{"compound": "GaAs(110) (clean surface)", "system": "O atom (in O2; bonded to O, and to As and Ga of the surface) of reacted O3 (split into O2 (on As and Ga) and O (on Ga)), adsorbate coverage of 0.74 per nm²", "method": "r2SCAN on r2SCAN+rVV10 geometries", "remark": "other products may be lower", "Bader charge on O in the ground state [e]": -0.65}
{"compound": "the gas-phase dissociative ionization e⁻ + MoO2Cl(NH2) → MoOCl(NH2) + O⁺ + 2 e⁻", "method": "B2GP-PLYP-D3(BJ)//ωB97X-D3(BJ)", "remark": "not checked against measurements; a ground state's spin is unsure", "0 K thermochemical threshold energy [eV]": 20.42}
{"compound": "bare Mo(110) facet", "system": "reaction F* + SiF3* → SiF4 (ligand's removal by a reducing agent's fragment; following SiF4 → SiF3* + F*; the grafted Si is bonded to three Mo of the surface), surface cell area 1.12 nm²", "method": "transition-state theory on RPBE//r2SCAN+rVV10", "remark": "not checked against measurements; a higher saddle may lie on the way; the products lie above the transition state", "base-10 logarithm of the barrier-crossing rate constant in s⁻¹ at 100 °C": 2.2, "base-10 logarithm of the barrier-crossing rate constant in s⁻¹ at 200 °C": 4.3, "base-10 logarithm of the barrier-crossing rate constant in s⁻¹ at 300 °C": 5.6, "base-10 logarithm of the barrier-crossing rate constant in s⁻¹ at 400 °C": 6.6}
{"compound": "bixbyite In2O3", "space_group": "Ia-3", "system": "Si on In's site next to interstitial O, in its lowest form at each charge", "method": "HSE06", "remark": "not checked against measurements", "formation enthalpy change ΔH_f of the defect (q = -1, E_F = E_VBM) at -1.5% hydrostatic volumetric strain [meV]": 94, "formation enthalpy change ΔH_f of the defect (q = -1, E_F = E_VBM) at +1.5% hydrostatic volumetric strain [meV]": -99, "strain-induced change in formation energy of the defect in charge state -1 with the Fermi level at the valence band maximum, most favourable orientation, (001) biaxial strain of -2% [meV]": -33, "strain-induced change in formation energy of the defect in charge state -1 with the Fermi level at the valence band maximum, most favourable orientation, (001) biaxial strain of +2% [meV]": -277, "change in defect formation energy at -1% strain under uniaxial stress along [110] for charge state -1, most favorable orientation, Fermi level at the VBM [meV]": -85, "change in defect formation energy at +1% strain under uniaxial stress along [110] for charge state -1, most favorable orientation, Fermi level at the VBM [meV]": -149}
{"compound": "SiCl4 on the silanol-free α-quartz SiO2(0001) surface terminated by Si–O–Si bridges", "system": "molecular adsorption, coverage 0.70 nm⁻²", "method": "r2SCAN+rVV10", "E_def(surface) [eV]": 0.00, "distortion energy of the adsorbate, E_dist,ads [eV]": 0.00, "adsorbate-surface interaction energy E_int at the adsorbed geometry [eV]": -0.34, "nonlocal vdW term of the adsorption energy [eV]": -0.25, "change in zero-point energy upon adsorption [eV]": 0.01, "harmonic wavenumber of the highest-frequency adsorbate mode [cm^-1]": 614}
{"compound": "aqueous [Zn(H2O)6]²⁺", "system": "octahedral, singlet", "method": "B3LYP-D4/C-PCM with no outer waters", "shortest Zn–OH2 bond length [Å]": 2.120, "longest Zn–O(H2O) bond [Å]": 2.128}
{"compound": "W (110), bare", "system": "reaction Hf(NEtMe)4 → Hf(NEtMe)3* + NEtMe* (Hf(NEtMe)4 = tetrakis(ethylmethylamido)hafnium) at a full inhibitor layer of bis(dimethylamino)dimethylsilane (bound by SiMe2(NMe2)2 → SiC4H12N* + C2H6N*; 1.3 per nm²), at a gas pressure of 10 Pa, in a 1.48 nm² simulation cell", "method": "transition-state theory on r2SCAN+rVV10", "remark": "not checked against measurements; an unconfirmed saddle; the inhibitors move aside, over an unknown barrier; the product can fall back, so it assumes a further step that takes 1 s; the top may be a constrained point on the way into the layer; with estimated vibrations", "log10 of the net turnover frequency in s⁻¹ at 150 °C, neglecting competing reactions": -32.6, "log10 of the net turnover frequency in s⁻¹ at 250 °C, neglecting competing reactions": -30.3, "log10 of the net turnover frequency in s⁻¹ at 350 °C, neglecting competing reactions": -28.7}
{"compound": "gaseous HfCp2Cl⁻", "system": "singlet, anion of: chlorobis(cyclopentadienyl)hafnium", "method": "r2SCAN-D4//ωB97X-D3(BJ)", "ΔE_elec(triplet − singlet) [eV]": 0.13}
{"compound": "α-Al2O3", "system": "point defect Fe_Al, q = +2, 3 unpaired spins", "method": "r2SCAN", "Fe displacement from the ideal lattice site [Å]": 0.07}
{"compound": "isolated system of one neutral potassium atom and one neutral mercury atom", "system": "lowest state found, E(AB) − E(A) − E(B)", "method": "scalar-relativistic ωB97M-V", "remark": "not checked against measurements", "interatomic potential at 2.2 Å [eV]": 3.107, "interatomic potential at 2.4 Å [eV]": 1.712, "interatomic potential at 2.6 Å [eV]": 0.909, "interatomic potential at 2.8 Å [eV]": 0.451, "interatomic potential at 3 Å [eV]": 0.196, "interatomic potential at 3.25 Å [eV]": 0.038}
{"compound": "gas-phase reaction HN(CH3)2 + Si(NH2)4 → NH3 + Si(NH2)3(N(CH3)2)", "system": "second reactant: a molecular model of an amino group; surface modeled: silicon nitride", "method": "r2SCAN-D4//ωB97X-D3(BJ)", "remark": "not checked against measurements; part of the path wasn't followed, so the barrier may be higher", "enthalpy of activation at 298 K (singlet pathway, from separated reactants) [kJ/mol]": 90.1}
{"compound": "amorphous InGaZnO4", "system": "In atom (neighbours O at 2.00, 2.06, 2.17, 2.18 and 2.24 Å; nearest metal Zn at 3.09 Å; 4.73 Å from the defect) at an O vacancy holding two H (charge +1; as H2; the missing O was bonded to 2 In and 1 Ga; nearest metals In at 2.1 Å, Ga at 2.3 Å, In at 3.0 Å, Ga at 3.7 Å and Ga at 3.8 Å)", "method": "r2SCAN", "remark": "not checked against measurements; a learned potential made the glass; it may ionize in a larger cell; this method's Ga and In couplings were 30 to 70% too small in two measured radicals; the isotropic part lacks core polarization; this form is never the stable one in HSE06", "a_iso(¹¹⁵In) [MHz]": 174, "¹¹⁵In hyperfine interaction along the principal axis of weakest coupling [MHz]": 173, "¹¹⁵In hyperfine coupling tensor principal component (intermediate in magnitude) [MHz]": 174, "principal hyperfine parameter A_ii of ¹¹⁵In (largest in magnitude) [MHz]": 176}
{"compound": "O vacancy in the vicinity of the a-In3GaZn2O8/a-HfO2 interface", "system": "2.8 Å into the amorphous In3GaZn2O8 from interface 2, total charge +1, reaction: H in the O vacancy → the vacancy + H on a nearby anion", "method": "HSE06", "remark": "one path at one site in one model; the reactants have a lower arrangement; not checked against measurements", "forward activation energy [eV]": 1.15}
{"compound": "CHNH2 adsorbed on Si-terminated hexagonal MoSi2(10-11)", "method": "rev-vdW-DF2", "net Bader charge of the adsorbate [e]": -1.10, "change in work function due to adsorption of one adsorbate per 1.07 nm² [eV]": -0.78, "highest adsorbate normal-mode frequency (harmonic approximation) [cm^-1]": 3355}
{"compound": "Si0.5Ge0.5(100)-(2×1), with one H on each dimer atom", "system": "reaction Si-H* + WF6 → Si-WF5* + HF (ligand exchange on a hydrogen-ended surface), 1.22 nm² cell", "method": "transition-state theory on HSE06-D3(BJ)//r2SCAN+rVV10", "remark": "not checked against measurements; a higher saddle may lie on the way; one random arrangement of the alloy", "base-10 logarithm of the rate constant (s⁻¹) at 300 °C, with the adsorbed state as the initial state": -3.2, "base-10 logarithm of the rate constant (s⁻¹) at 400 °C, with the adsorbed state as the initial state": -0.9}
{"compound": "amorphous form of Ga2O3", "system": "Ga atom (neighbours O at 1.92, 1.92, 1.97 and 1.99 Å; nearest metal Ga at 2.95 Å; 1.7 Å from the defect) with the most spin in its sphere at an O vacancy (charge +1; the missing O was bonded to 3 Ga; nearest metals Ga at 1.7 Å, Ga at 1.9 Å, Ga at 2.0 Å, Ga at 3.1 Å and Ga at 3.4 Å)", "method": "HSE06 on r2SCAN geometries", "remark": "a learned potential made the glass; this form is never the stable one in HSE06", "s-orbital spin population in the atom's PAW sphere [electrons]": 0.105, "l = 1 projected spin population in the atom's PAW augmentation sphere [electrons]": 0.077, "l = 2 spin population in the atom's PAW augmentation sphere [electrons]": 0.012}
{"compound": "dissociation of ReO2F into ReO2 and F in the gas phase", "method": "ωB97M-V//ωB97X-D3(BJ)", "remark": "not checked against measurements", "bond cleavage energy at 0 K [eV]": 6.06}
{"compound": "Si(100)-(2×1), with one F on each dimer atom", "system": "Si atom (in C3H9Si; bonded to 3 C, and to F of the surface) of reacted SiHMe3 (split into C3H9FSi (with F from the slab, with no bond to the surface) and H (on Si)), coverage 0.85 per nm²", "method": "r2SCAN+rVV10", "remark": "other products may be lower", "min. Si-C bond distance [Å]": 1.85, "maximum Si–C bond length [Å]": 1.86, "Si–F(surf) bond length [Å]": 1.64, "height above the topmost non-hydrogen atom of the adsorbate-free surface [Å]": 2.1}
{"compound": "O-doped (11-22)[1-100] symmetric tilt GB in hcp Ru", "system": "replacing the most tightly squeezed ruthenium atom, one solute atom for every 0.95 nm²", "method": "r2SCAN", "remark": "this method missed its lab check", "segregation energy relative to an interstitial site in bulk Ru (negative = favorable segregation) [eV]": 0.30}
{"compound": "amorphous In-Ga-Zn oxide (In:Ga:Zn = 5:1:3)", "system": "Zn atom (bonded to 5 O; to 4 O without the defect; 3.89 Å from the defect) at interstitial H (charge -1; as a hydroxyl; nearest metals Zn at 2.4 Å, Zn at 2.5 Å, In at 2.5 Å, In at 2.9 Å and In at 3.3 Å)", "method": "LAK on r2SCAN geometries", "remark": "such values missed their lab check; a learned potential made the glass; it may ionize in a larger cell; metals trap two of the electrons, and in HSE06 such forms are almost never as stable as charge +1; includes a lasting rearrangement of the glass; the sign means little, as η is near 1", "⁶⁷Zn quadrupole coupling constant (C_Q) [MHz]": -20.1}
{"compound": "SiFI3 adsorbed on the Si-terminated (112) surface of tetragonal WSi2", "method": "detailed balance with unit sticking on rev-vdW-DF2", "remark": "this method missed its lab check on binding energies", "base-10 logarithm of the desorption rate constant in s⁻¹ at 200 °C": 9.8, "base-10 logarithm of the desorption rate constant in s⁻¹ at 300 °C": 11.0, "base-10 logarithm of the desorption rate constant in s⁻¹ at 400 °C": 11.8}
{"compound": "HfO2 (bulk)", "space_group": "P21/c", "system": "etch reaction HfO2(s) + 4 CH3COOH(g) → Hf(CH3COO)4(g) + 2 H2O(g)", "method": "ωB97M-V//r2SCAN+rVV10", "remark": "only r2SCAN+rVV10 has a lab check's verdict", "ΔE_rxn per atom removed (overall reaction) [eV]": 0.36}
{"compound": "acid-assisted hydrolytic rupture of the Si–Cl bond in SiH(SiH3)2–Cl (a cluster mimicking halogen-etched silicon) by the H3O⁺ ion in aqueous media", "system": "3 additional explicit water molecules, 1 M etchant, direct pathway without adduct formation", "method": "PBE0-D3(BJ)/SMD//B3LYP-D4", "remark": "this method missed its lab check; probably too high, as the hydronium must stay beside the bond", "effective activation Gibbs energy at 25 °C (maximum rise above the lowest preceding minimum, reactants included) [kJ/mol]": 107.9, "decadic logarithm of the Eyring–Polanyi rate per bond in s⁻¹ at 25 °C with etchant at 1 mol dm⁻³": -6.1}
{"compound": "Rh-for-Ti substitution in amorphous Ti38B25N37", "system": "mean of the per-site values", "method": "RPBE on r2SCAN geometries", "remark": "not checked against measurements; a learned potential made the glass; some hops differ from the host atom's; sites were chosen for an easy hop of the host's atom", "vacancy binding energy, E_b, with a neighbouring Ti vacancy (positive if attractive) [eV]": -0.32, "activation energy offset from titanium self-diffusion by vacancy hopping (migration energy difference minus vacancy binding energy) [eV]": 0.54}
{"compound": "gas-phase dissociative ionization e⁻ + MoO2(Me-amd)2 → MoO2(Me-amd)⁺ + Me-amd + 2 e⁻", "system": "Me-amd: N,N'-dimethylacetamidinato", "method": "r2SCAN-D4//ωB97X-D3(BJ)", "remark": "not checked against measurements", "0 K thermochemical threshold energy [eV]": 9.95}
{"compound": "one Ga atom on a free-standing 1H-TaS2 sheet with an isolated Ta vacancy", "system": "at the site with the largest binding energy", "method": "rev-vdW-DF2", "distance from the sheet's mid-plane [Å]": 0.93, "Bader charge on the Ga atom [e]": 1.10, "site-projected moment of Ga (Hirshfeld scheme) [μB]": 0.00, "M_tot [μB]": 0, "nearest-neighbor Ga–S distance [Å]": 2.27}
{"compound": "gaseous WO2", "system": "name: tungsten dioxide", "method": "PBE0-D3(BJ)//ωB97X-D3(BJ)", "remark": "not checked against measurements", "first vertical ionization energy [eV]": 8.78, "ionization energy (adiabatic) [eV]": 8.71, "vertical electron affinity [eV]": 1.93, "adiabatic electron affinity (EA_a) [eV]": 2.09, "vertical detachment energy of the anion [eV]": 2.31}
{"compound": "monoclinic HfO2", "space_group": "P21/c", "system": "S on O's site, on the O site with 3 Hf neighbours at a mean 2.08 Å, net spin 1 μB at charge +1 and 0 μB at charge 0", "method": "DD-r2SCAN", "remark": "it has rearranged away from the named sites; one charge is never the lowest (negative U)", "donor level (+1/0) above E_v [eV]": 1.95, "donor level (+1/0) below E_c [eV]": 4.63}
{"compound": "cleavage of the Si–N bond of the silicon nitride cluster model SiF3-NH2 by H3PO4 in aqueous solution", "system": "explicit solvation by 3 further H2O, 1 mol dm⁻³ etchant, by an associative mechanism", "method": "ωB97M-V/SMD//B3LYP-D4", "remark": "this method missed its lab check; the change with temperature is unreliable; another path, with a much lower barrier, may be taken instead; ωB97M-V's Si-N barriers are far below those from measured etch rates", "effective activation Gibbs energy at 80 °C (maximum rise above the lowest preceding minimum, reactants included) [kJ/mol]": 67.2, "decadic logarithm of the Eyring–Polanyi rate per bond in s⁻¹ at 80 °C with etchant at 1 mol dm⁻³": 2.9, "effective activation Gibbs energy at 160 °C (maximum rise above the lowest preceding minimum, reactants included) [kJ/mol]": 67.3, "decadic logarithm of the Eyring–Polanyi rate per bond in s⁻¹ at 160 °C with etchant at 1 mol dm⁻³": 4.8}
{"compound": "interstitial H in amorphous In-Ga-Zn oxide (In:Ga:Zn = 1:4:1)", "system": "charge -1, with H bonded to Ga at 1.55 Å, Zn at 1.71 Å, and 2.22 Å from the nearest O", "method": "r2SCAN", "remark": "a learned potential made the glass; this method's wavenumbers just missed their lab check", "highest H vibrational frequency in the harmonic approximation [cm^-1]": 2107, "Bader charge on H [e]": -0.41}
{"compound": "Ni_Pt in Pt(111) (site depth 4.6 Å)", "method": "rev-vdW-DF2", "remark": "magnetic, but relaxed without spin", "Ni height above the topmost atoms of the clean surface [Å]": -4.61, "Ni displacement from the ideal lattice site [Å]": 0.03, "r(Ni–nearest Pt) [Å]": 2.73, "Ni Bader charge [e]": 0.40, "largest atomic displacement in the host lattice [Å]": 0.08}
{"compound": "α-Ge", "system": "(N_Ge + F_i) complex, energetically preferred configuration in each charge state", "method": "r2SCAN", "V_rel (q = 0) [Å³]": -6.5, "lowest (most negative or least positive) strain derivative of the formation energy among defect orientations, (001) biaxial tension, q = 0 [meV/%]": 33, "(dE_f/dε_∥)_max over orientations, (001) biaxial strain, tension positive, q = 0 [meV/%]": 48, "strain derivative of the defect formation energy for uniaxial stress along [110] (tensile strain positive), charge state 0, minimum over defect orientations [meV/%]": -69, "dE_f/dε for uniaxial stress ∥ [110] (ε > 0 in tension, q = 0, max. over orientations) [meV/%]": 101}